Calculated properties

Ag3SbS2Se2 in C2, As_S, on 1 of 8 sublattice sites; HSE06 (remark: doubtful: it includes the strain energy of another functional's geometry); substitutional energy: 1.40 eV
Ga2AlB2As5 in Cm, Ge substituting for B (site 1 of 2), 1 in 12; LDA (remark: doubtful: it includes the strain energy of another functional's geometry); substitutional energy: 0.07 eV
RuNi4Al5 in P4/mmm, Ga substituting for Al (site 3 of 3), 1 in 20; r2SCAN; substitutional energy: 0.62 eV
Ti5Ta in P-62m, vanadium replacing Ta, on 1 of 6 sublattice sites; mBEEF (remark: doubtful: it includes the strain energy of another functional's geometry); substitutional energy: 0.12 eV
rock-salt tantalum monocarbide, Al_Ta, on 1 of 16 sublattice sites; r2SCAN (remark: doubtful); substitutional energy: 1.74 eV
tetragonal strontium titanium oxide in I4/mcm, Cu_Ti, on 1 of 8 sublattice sites; PBEsol; substitutional energy: 9.60 eV
LaPd4Zn8 in C2/m, Ni_Zn (14-fold site), on 1 of 16 sublattice sites; TM (remark: doubtful: it includes the strain energy of another functional's geometry); substitutional energy: 0.43 eV
Zr5CuSb3 in P63/mcm, Na substituting for Zr (8-fold site), 1 in 20; PBEsol; substitutional energy: 1.69 eV
B-vanadia, Rh_V, on 1 of 8 sublattice sites; r2SCAN+D3(BJ); substitutional energy: 6.95 eV
USbBi in P4/nmm, Cd_Bi, on 1 of 8 sublattice sites; SOGGA11 (remark: doubtful: it includes the strain energy of another functional's geometry); substitutional energy: 0.37 eV
SrLa2Ag in P4mm, Na substituting for Sr, 1 in 8; r2SCAN; substitutional energy: 0.46 eV
A15 Mo3Ge in Pm-3n, V substituting for Mo, 1 in 24; r2SCAN; substitutional energy: -0.65 eV